We ran PBEsol on WMoNb (P-3m1) (remark: doubtful: it includes the strain energy of another functional's geometry) and found that its energy relative to the composition-weighted average of NbMo2 and NbW2 in their P-3m1 forms is -1.764 meV/atom.